First-principles data

formula & symmetry & system & method & remark & result \\
\hline
FeIr3Al2 & P-3m1 & - & DFT-r2SCAN & - & energy of formation -0.8 eV/atom \\
Nb2SiO7 & P2_1 & - & r2SCAN+rVV10 & - & density 4.36 g/cm³; energy above competing phases 72 meV/atom; cohesive energy 6.73 eV/atom \\
Ru3TiB2 & Pmmn & - & DFT-r2SCAN & - & calculated band gap 0.0 eV \\
Lu3RhO6 & P21/c & (012) surface & r2SCAN+rVV10 & may be polar & surface energy 2.0 J/m2 \\
ZnHfSi2 & Pmm2 & - & DFT-r2SCAN & - & calculated band gap 0.0 eV \\
Pd5Te3 & P321 & - & r2SCAN+rVV10 & - & energy of formation -0.4 eV/atom \\
Ta3TiN6 & Cmm2 & - & DFT-r2SCAN & - & energy of formation -1.3 eV/atom \\
Fe3Co3Ir2 & Amm2 & - & DFT-r2SCAN & - & shear modulus 86 GPa; Young's modulus 228 GPa \\
post-aragonite strontium carbonate & - & - & DD-RSH-CAM with spin-orbit coupling & - & calculated band gap 9.1 eV \\
MoSn2O4 & P2_1/c & - & r2SCAN+rVV10 & - & density 5.98 g/cm³; energy above competing phases 41 meV/atom; cohesive energy 5.20 eV/atom; states at Fermi level 0.08 per eV per atom \\
TlBiSe2 (thallium bismuth selenide) & Fd-3m & - & r2SCAN+rVV10 & - & volume 29 Å³/atom \\
Be8MgC3N2 & I-4m2 & - & diffusion Monte Carlo on cohesion (with LDA's fixed nodes) & - & cohesive energy by diffusion Monte Carlo 4.94 eV per atom \\
Cu2SiO4 & I-42m & - & r2SCAN+U & - & energy of formation -1.7 eV/atom \\
Sn2Pb3Cs8S4 & P1 & - & DFT-HSE06 & - & calculated band gap 1.3 eV \\
OsCd3O6 & Ia-3 & - & DFT-r2SCAN & - & net moment 0.2 μB/atom \\
(100)-oriented HgCu2SiTe2S2 surface & C2 & - & DFT-r2SCAN & may be polar & surface energy 0.8 J/m2 \\